At the r2SCAN with independent particles and HSE06's gap level, AlCdInO4 (space group Cmcm) (gap: HSE06, wavelength: 589, thickness: 500) shows a spread of the onset of absorption between polarisations of 0.80 eV, an absorption coefficient at 589 nm of 0.00 per μm, a limiting solar efficiency of a film 500 nm thick of 1.5 %, an electronic permittivity by independent particles of 3.58 and a Abbe number of 27.8.